DFT results

We ran r2SCAN on Fe8Co2Si (C2/m, No. 12) and found that its formation energy is -0.1 eV per atom.

When NbW (Cmmm, No. 65) is calculated with r2SCAN, the formation energy is 0.0 eV per atom.

When LiPtIn4 (I4/mcm, No. 140) is calculated with r2SCAN, the formation energy is -0.4 eV per atom.

When Sr2MgIrO6 (I4/m, No. 87) is calculated with r2SCAN, the formation energy is -2.3 eV per atom.

We ran r2SCAN+rVV10 on CuIn5Te8 (P-42m, No. 111) and found that its formation energy is -0.4 eV per atom.

When Mg2ZnTe2S (Cmc21) is calculated with HSE06, the formation energy is -1.0 eV per atom.

We ran r2SCAN+rVV10 on alpha-magnesium sulfate and found that its formation energy is -2.2 eV per atom. Measurements on it find a formation enthalpy of -1284.9 kJ/mol (298 K).

When MgGa2H2F6 (P-3m1, No. 164) is calculated with r2SCAN+rVV10, the formation energy is -2.4 eV per atom.